Computed values

At the DFT (r2SCAN) level, TiFe$_{2}$Ir in P4/mmm, tetragonal shows a mean net atomic charge of Ti from Bader analysis of 1.45 e, a mean net atomic charge of Fe from Bader analysis of 0.08 e and a mean net atomic charge of Ir from Bader analysis of -1.60 e.
According to DFT (r2SCAN), BaIn4Sn2 in Cmmm has a mean net atomic charge of Ba from Bader analysis of 1.30 e, a mean net atomic charge of In from Bader analysis of -0.02 e and a mean net atomic charge of Sn from Bader analysis of -0.61 e.
According to DFT (r2SCAN), Ga-1212 (Sr$_{2}$YCu$_{2}$GaO$_{7}$) has a mean net atomic charge of Sr from Bader analysis of 1.61 e, a mean net atomic charge of Y from Bader analysis of 2.23 e, a mean net atomic charge of Cu from Bader analysis of 1.08 e, a mean net atomic charge of Ga from Bader analysis of 1.84 e and a mean net atomic charge of O from Bader analysis of -1.35 e.
According to DFT (r2SCAN), Ba$_{2}$Zn$_{2}$O$_{2}$TeSe in P3m1, trigonal has a mean net atomic charge of Ba from Bader analysis of 1.51 e, a mean net atomic charge of Zn from Bader analysis of 0.86 e, a mean net atomic charge of O from Bader analysis of -1.38 e, a mean net atomic charge of Te from Bader analysis of -0.91 e and a mean net atomic charge of Se from Bader analysis of -1.07 e.
At the r2SCAN+rVV10 level, C$_{8}$H$_{10}$N$_{2}$O$_{2}$ in P2$_{1}$, monoclinic shows a mean net atomic charge of C from Bader analysis of 0.29 e, a mean net atomic charge of H from Bader analysis of 0.18 e, a mean net atomic charge of O from Bader analysis of -1.22 e and a mean net atomic charge of N from Bader analysis of -0.85 e.
According to DFT (r2SCAN), Ti$_{3}$TaW in C2/m, monoclinic has a mean net atomic charge of Ti from Bader analysis of 0.89 e, a mean net atomic charge of Ta from Bader analysis of -0.75 e and a mean net atomic charge of W from Bader analysis of -1.92 e.
According to DFT (r2SCAN), BaAg$_{2}$SiF$_{8}$ in P2/m, monoclinic has a mean net atomic charge of Ag from Bader analysis of 0.80 e, a mean net atomic charge of Ba from Bader analysis of 1.73 e, a mean net atomic charge of Si from Bader analysis of 3.41 e and a mean net atomic charge of F from Bader analysis of -0.84 e.
According to DFT (r2SCAN), VPd$_{6}$Sn in P4/mmm, tetragonal has a mean net atomic charge of V from Bader analysis of 1.29 e, a mean net atomic charge of Pd from Bader analysis of -0.36 e and a mean net atomic charge of Sn from Bader analysis of 0.86 e.
At the DFT (r2SCAN) level, Sc6Pt2O in P21/c shows a mean net atomic charge of Sc from Bader analysis of 1.35 e, a mean net atomic charge of Pt from Bader analysis of -3.26 e and a mean net atomic charge of O from Bader analysis of -1.56 e.
At the DFT (r2SCAN) level, ordered TiMnFeGe$_{0.5}$Si$_{0.5}$ in P$\bar{4}$m2, tetragonal shows a mean net atomic charge of Ti from Bader analysis of 1.11 e, a mean net atomic charge of Mn from Bader analysis of 0.06 e, a mean net atomic charge of Fe from Bader analysis of -0.30 e, a mean net atomic charge of Ge from Bader analysis of -0.91 e and a mean net atomic charge of Si from Bader analysis of -0.84 e.
At the DFT (r2SCAN) level, Ba$_{5}$Pd$_{6}$Ge$_{6}$ in Im$\bar{3}$m, cubic shows a mean net atomic charge of Ba from Bader analysis of 1.23 e, a mean net atomic charge of Pd from Bader analysis of -0.55 e and a mean net atomic charge of Ge from Bader analysis of -0.47 e.
According to DFT (r2SCAN), Ba$_{5}$Al$_{2}$Sn$_{5}$ in C2/m, monoclinic has a mean net atomic charge of Ba from Bader analysis of 1.22 e, a mean net atomic charge of Al from Bader analysis of 0.69 e and a mean net atomic charge of Sn from Bader analysis of -1.50 e.
According to r2SCAN+rVV10, NaTlMgI$_{4}$ in P2$_{1}$/m, monoclinic has a mean net atomic charge of Na from Bader analysis of 0.88 e, a mean net atomic charge of Tl from Bader analysis of 0.65 e, a mean net atomic charge of Mg from Bader analysis of 1.64 e and a mean net atomic charge of I from Bader analysis of -0.79 e.
At the r2SCAN+rVV10 level, C$_{11}$H$_{11}$Fe$_{2}$NO$_{7}$S$_{2}$ in P$\bar{1}$, triclinic shows a mean net atomic charge of N from Bader analysis of -1.11 e, a mean net atomic charge of H from Bader analysis of 0.04 e, a mean net atomic charge of Fe from Bader analysis of 0.79 e, a mean net atomic charge of C from Bader analysis of 0.72 e, a mean net atomic charge of O from Bader analysis of -1.19 e and a mean net atomic charge of S from Bader analysis of -0.27 e.
According to DFT (r2SCAN), Rb$_{2}$Li$_{2}$PdO$_{4}$ in C2/m, monoclinic has a mean net atomic charge of Rb from Bader analysis of 0.82 e, a mean net atomic charge of Li from Bader analysis of 0.87 e, a mean net atomic charge of Pd from Bader analysis of 1.34 e and a mean net atomic charge of O from Bader analysis of -1.18 e.
At the DFT (r2SCAN) level, Rh5Ga4Sn in P4/mmm shows a mean net atomic charge of Rh from Bader analysis of -0.65 e, a mean net atomic charge of Ga from Bader analysis of 0.66 e and a mean net atomic charge of Sn from Bader analysis of 0.62 e.
According to r2SCAN+rVV10, Np(HPO3)2 in C2/m has a mean net atomic charge of Np from Bader analysis of 2.75 e, a mean net atomic charge of H from Bader analysis of -0.57 e, a mean net atomic charge of P from Bader analysis of 3.68 e and a mean net atomic charge of O from Bader analysis of -1.50 e.
According to r2SCAN+rVV10, K$_{4}$Ce$_{3}$ScS$_{8}$ in R$\bar{3}$m, rhombohedral has a mean net atomic charge of K from Bader analysis of 0.80 e, a mean net atomic charge of Ce from Bader analysis of 1.87 e, a mean net atomic charge of Sc from Bader analysis of 1.91 e and a mean net atomic charge of S from Bader analysis of -1.34 e.
At the DFT (r2SCAN) level, Y3Co4Ge13 in Pm-3n shows a mean net atomic charge of Y from Bader analysis of 1.68 e, a mean net atomic charge of Co from Bader analysis of -0.44 e and a mean net atomic charge of Ge from Bader analysis of -0.25 e.
At the r2SCAN+rVV10 level, NH$_{4}$V$_{3}$O$_{8}$ in P2$_{1}$/m, monoclinic shows a mean net atomic charge of N from Bader analysis of -1.15 e, a mean net atomic charge of H from Bader analysis of 0.50 e, a mean net atomic charge of V from Bader analysis of 2.29 e and a mean net atomic charge of O from Bader analysis of -0.97 e.
According to r2SCAN+U, RbCr$_{2}$SnO$_{8}$ in C2/m, monoclinic has a mean net atomic charge of Rb from Bader analysis of 0.91 e, a mean net atomic charge of Cr from Bader analysis of 2.18 e, a mean net atomic charge of Sn from Bader analysis of 2.64 e and a mean net atomic charge of O from Bader analysis of -0.99 e.
According to DFT (r2SCAN), Nb$_{5}$Sb$_{4}$ in I4/m, tetragonal has a mean net atomic charge of Nb from Bader analysis of 0.64 e and a mean net atomic charge of Sb from Bader analysis of -0.80 e.
At the r2SCAN+rVV10 level, C12H12AgN3O3S in P-1, No. 2 shows a mean net atomic charge of Ag from Bader analysis of 0.58 e, a mean net atomic charge of C from Bader analysis of 0.15 e, a mean net atomic charge of O from Bader analysis of -0.58 e, a mean net atomic charge of N from Bader analysis of -0.59 e, a mean net atomic charge of H from Bader analysis of 0.09 e and a mean net atomic charge of S from Bader analysis of 0.02 e.
At the DFT (r2SCAN) level, YScRh in P2$_{1}$/m, monoclinic shows a mean net atomic charge of Y from Bader analysis of 1.46 e, a mean net atomic charge of Sc from Bader analysis of 1.33 e and a mean net atomic charge of Rh from Bader analysis of -2.78 e.
According to DFT (r2SCAN), Hf$_{2}$Pd$_{3}$Zn in P4mm, tetragonal has a mean net atomic charge of Hf from Bader analysis of 1.72 e, a mean net atomic charge of Pd from Bader analysis of -1.06 e and a mean net atomic charge of Zn from Bader analysis of -0.24 e.
At the DFT (r2SCAN) level, Co3Al in Fm-3m shows a mean net atomic charge of Co from Bader analysis of -0.64 e and a mean net atomic charge of Al from Bader analysis of 1.93 e.
According to DFT (r2SCAN), La$_{4}$AgAu$_{3}$ in Pmm2, orthorhombic has a mean net atomic charge of La from Bader analysis of 1.45 e, a mean net atomic charge of Ag from Bader analysis of -1.20 e and a mean net atomic charge of Au from Bader analysis of -1.54 e.
At the DFT (r2SCAN) level, ordered W$_{0.3125}$Mo$_{0.6875}$ in Pm, monoclinic shows a mean net atomic charge of W from Bader analysis of -0.13 e and a mean net atomic charge of Mo from Bader analysis of 0.06 e.
At the r2SCAN+U level, Na$_{2}$GaPuBr$_{6}$ in R3, rhombohedral shows a mean net atomic charge of Na from Bader analysis of 0.88 e, a mean net atomic charge of Ga from Bader analysis of 0.70 e, a mean net atomic charge of Pu from Bader analysis of 1.95 e and a mean net atomic charge of Br from Bader analysis of -0.74 e.
According to DFT (r2SCAN), HfRuSi in P$\bar{6}$2m, hexagonal has a mean net atomic charge of Hf from Bader analysis of 1.68 e, a mean net atomic charge of Ru from Bader analysis of -0.99 e and a mean net atomic charge of Si from Bader analysis of -0.70 e.
At the r2SCAN+U level, Li$_{2}$CaNiF$_{6}$ in R3, rhombohedral shows a mean net atomic charge of Li from Bader analysis of 0.92 e, a mean net atomic charge of Ca from Bader analysis of 1.68 e, a mean net atomic charge of Ni from Bader analysis of 1.49 e and a mean net atomic charge of F from Bader analysis of -0.83 e.
At the r2SCAN+rVV10 level, SrYbI$_{4}$ in P2/m, monoclinic shows a mean net atomic charge of Sr from Bader analysis of 1.53 e, a mean net atomic charge of Yb from Bader analysis of 1.49 e and a mean net atomic charge of I from Bader analysis of -0.75 e.